Calculated properties

crystal & method & reactant Ru-C distance to the leaving group [Å] \\
\hline
gas-phase reaction Ru(C5Me5)2 → Ru(C5Me5) + C5Me5 & PBE0-D3(BJ) & 2.169 \\